tetragonal manganese gallium carbide Mn4GaC (I422)
functional: PBEsol
remark: not the ground state; doubtful; without LO-TO splitting
top zone-centre optical mode: 535 cm^-1

tetragonal zinc antimonide ZnSb2 (I4122), in the CdSb2 lattice
functional: PBEsol
remark: without LO-TO splitting
top zone-centre optical mode: 157 cm^-1

rhombohedral palladium nickel fluoride PdNiF6 (R-3), [0001], [11-20] shear strain component = +0.75%
functional: r²SCAN
remark: without LO-TO splitting
top zone-centre optical mode: 572 cm^-1

monoclinic mercury bromide HgBr3 (C2)
functional: PBEsol
remark: without LO-TO splitting
top zone-centre optical mode: 191 cm^-1

orthorhombic intermetallic MgRuGa (Pmmm), +1.6% (100) biaxial strain
functional: HSE06
remark: without LO-TO splitting
top zone-centre optical mode: 297 cm^-1

PdAuCuSn2 (P3m1)
functional: HSE06
remark: without LO-TO splitting
top zone-centre optical mode: 195 cm^-1

monoclinic vanadium molybdenum nitride V4Mo2N3 (C2)
functional: r²SCAN
remark: without LO-TO splitting
top zone-centre optical mode: 666 cm^-1

rhombohedral cadmium lead fluoride CdPbF6 (R-3), in the ZnPbF6 lattice
functional: PBEsol
remark: without LO-TO splitting
top zone-centre optical mode: 530 cm^-1

rhombohedral hafnium aluminum carbide Hf2AlC (R-3m), in the Hf2GaC lattice
functional: PBEsol
remark: without LO-TO splitting
top zone-centre optical mode: 616 cm^-1

La2PdIrIn4 (Amm2)
functional: PBEsol
remark: without LO-TO splitting
top zone-centre optical mode: 156 cm^-1

tetragonal Cs2SeI4 (I4/mmm)
functional: LDA
remark: without LO-TO splitting
top zone-centre optical mode: 155 cm^-1

orthorhombic tantalum silicide TaSi (Pnma), +0.5% [001] uniaxial strain
functional: r²SCAN
remark: without LO-TO splitting
top zone-centre optical mode: 450 cm^-1

hcp lutetium
functional: BLYP
remark: without LO-TO splitting
top zone-centre optical mode: 111 cm^-1

Co8Al3C (P422)
functional: PBEsol
remark: without LO-TO splitting
top zone-centre optical mode: 547 cm^-1

K2Mg2Si2O7 (P-31m)
functional: PBEsol
remark: without LO-TO splitting
top zone-centre optical mode: 915 cm^-1

tetragonal HfCs2Br5I (I4mm), -2% [110] uniaxial strain
functional: PBEsol
remark: without LO-TO splitting
top zone-centre optical mode: 197 cm^-1

vacancy-ordered double perovskite Cs2SnBr6 (Fm-3m)
functional: r²SCAN
remark: without LO-TO splitting
top zone-centre optical mode: 207 cm^-1
measured: highest zone-centre phonon = 222 cm⁻¹ (298 K, nu3 (t1u) mode)

monoclinic CrVNb4C2N4 (Cm)
functional: r²SCAN
remark: without LO-TO splitting
top zone-centre optical mode: 684 cm^-1

Ga3AlAsSb3 (Pmm2), +2.4% biaxial strain in the (100) plane, other dimensions held
functional: SevenNet-0 (machine-learned potential)
remark: without LO-TO splitting
top zone-centre optical mode: 282 cm^-1

trigonal Ga4N3Sb (P3m1)
functional: GFN1-xTB (tight binding)
remark: without LO-TO splitting
top zone-centre optical mode: 481 cm^-1

trigonal lithium yttrium sulfide LiYS2 (P-3m1)
functional: PBEsol
remark: without LO-TO splitting
top zone-centre optical mode: 378 cm^-1

hexagonal sodium lithium phosphide Na2LiP (P63/mmc)
functional: PET-MAD-S 1.6+D3(BJ) (machine-learned potential)
remark: without LO-TO splitting
top zone-centre optical mode: 352 cm^-1

trigonal TaNb5C3N3 (P3m1)
functional: PBEsol
remark: without LO-TO splitting
top zone-centre optical mode: 733 cm^-1

WZr3C4 (Amm2)
functional: HSE06
remark: without LO-TO splitting
top zone-centre optical mode: 753 cm^-1